Simulation summary

Compound; Space group; Case; Functional; Result
TaWMo2S8; P3m1; -; rVV10; "density of states within about 0.4 eV of the Fermi level 0.193 states/eV per atom; shear modulus (Hill average) 33.50 GPa; Young's modulus (Hill average) 84.24 GPa; elastic constant C11 204.2 GPa; elastic constant C12 58.21 GPa; elastic constant C13 12.03 GPa"
ZrTiSi4; P-1; +3% shear strain between [100] and [010]; HSE06 hybrid DFT; density of states within about 0.4 eV of the Fermi level 0.219 states/eV per atom